DFT results

* orthorhombic zinc silicon nitride (100) (space group Pna21): r²SCAN semi-local DFT electron affinity (EA) 2.54 eV, ionisation potential from a semi-local functional 6.41 eV
* orthorhombic calcium zirconium oxide (010): r²SCAN+rVV10 (remark: edges about 0.7 eV deeper on a face of like energy) semi-local DFT electron affinity (EA) 1.10 eV, ionisation potential from a semi-local functional 5.69 eV
* SmErO3 (space group Pnma), (100) surface: r²SCAN+rVV10 (remark: about 0.4 eV more on a face of like energy; 4f levels left out) semi-local DFT electron affinity (EA) 0.62 eV, ionisation potential from a semi-local functional 6.00 eV
* Ag2CdGeTe4 (102) (space group I-4): r²SCAN+rVV10 (remark: a learned potential puts a cut that couldn't be used 0.06 J/m² lower) semi-local DFT electron affinity (EA) 4.84 eV, ionisation potential from a semi-local functional 5.20 eV
* wolframite-type manganese(II) molybdate (010): r²SCAN+rVV10 semi-local DFT electron affinity (EA) 4.25 eV, ionisation potential from a semi-local functional 5.39 eV
* Ca2ZrO4 (111) (space group Pbam): r²SCAN semi-local DFT electron affinity (EA) 0.90 eV, ionisation potential from a semi-local functional 5.31 eV
* BeHgSi2P4 (100) (space group I-4): r²SCAN semi-local DFT electron affinity (EA) 4.09 eV, ionisation potential from a semi-local functional 5.53 eV
* Nowotny–Juza lithium zinc nitride (110): r²SCAN+rVV10 (remark: a learned potential puts a cut that couldn't be used 0.14 J/m² lower) semi-local DFT electron affinity (EA) 2.79 eV, ionisation potential from a semi-local functional 3.85 eV